Calculated properties

| Formula | Symmetry | Case | Theory | Remark | E_f [eV atom⁻¹] |
|---|---|---|---|---|---|
| BiSbAsP | P1 | - | vdW-DF2 | doubtful: it includes the strain energy of another functional's geometry | 0.15 |
| TiSnSi2O8 | Pmmm | - | MACE-MPA-0 (machine-learned potential) | - | -2.47 |
| Cd2Ge2PAs3 | C2 | - | PBEsol | - | -0.07 |
| Sc2CrC2 | C2/m | - | LDA | doubtful: it includes the strain energy of another functional's geometry | -0.45 |
| Cu3AgBr2Cl6 | Cm | - | SevenNet-0 (machine-learned potential) | doubtful: it includes the strain energy of another functional's geometry | -0.48 |
| IrKCs2F6 | Fm-3m | - | BLYP | - | -2.58 |
| BiHgZn2I3 | Pm | - | PBEsol | - | -0.36 |
| NaRbSe | P4/nmm | - | HSE06 | - | -1.20 |
| SnCdPSb | Cc | - | LDA | - | -0.02 |
| Ta2FeInO8 | Cm | - | r²SCAN | - | -2.53 |
| ordered In0.25Ga0.75As0.5Sb0.5 | Fmm2 | - | PBEsol | - | -0.16 |
| BiCd2SbO6 | R3 | - | r²SCAN | - | -1.39 |
| Pb2SrTeSe2 | Imm2 | - | PET-MAD-S 1.6 (machine-learned potential) | - | -1.16 |
| Mg9Si5 | P63/m | - | LDA | doubtful: it includes the strain energy of another functional's geometry | -0.14 |
| ordered Si0.5Sn0.5 | I2_13 | - | PET-MAD-S 1.6 (machine-learned potential) | - | 0.38 |
| Ga3P2As | C2/m | - | r²SCAN+rVV10 | doubtful: it includes the strain energy of another functional's geometry | -0.33 |
| ZnBeMg4S4Se2 | Amm2 | - | r²SCAN | doubtful: it includes the strain energy of another functional's geometry | -1.21 |
| CuBSSe | I2_12_12_1 | - | PBEsol | - | -0.27 |
| Nb2PdTe5Se | Cm | - | PET-OMat-S (machine-learned potential) | doubtful: it includes the strain energy of another functional's geometry | -0.46 |
| Ag4LaBa3 | P4/mmm | - | r²SCAN | - | -0.23 |
| BiScPbSrO6 | R3 | - | PBEsol | - | -2.12 |
| Ta2Se | P4/nmm | two-dimensional (2D) nanosheet, layer count 1 | r²SCAN+D3(BJ) | - | -0.44 |
| YIr2O6 | P-31m | - | MACE-MPA-0 (machine-learned potential) | not the ground state | -1.64 |
| Co7Ge3Si | P3m1 | - | rev-vdW-DF2 | doubtful: it includes the strain energy of another functional's geometry | -0.18 |